Within r²SCAN with HSE06 band edges, Ir<sub>Mg</sub> in tetragonal magnesium fluoride (each chemical potential set to the energy per atom of the pure element) (remark: not checked against measurements) is found to have a formation energy with the Fermi level at midgap of 8.88 eV and a stable charge state q at midgap E<sub>F</sub> of 1 e.